amorphous SiO2 with 4.1×10¹⁴ OH/cm², TaCl5 adsorbed on a full inhibitor layer of (dimethylamino)trimethylsilane (bound by SiMe3(NMe2) + H* → SiC3H9* + C2H7N; 2.8 per nm²), less one molecule per cell,, 1.45 nm² supercell by r2SCAN+rVV10 (remark: not checked against measurements; one patch of a glass that a learned potential made; the slab has a lower form) -> adsorption energy of the intact molecule, negative when bound -0.85 eV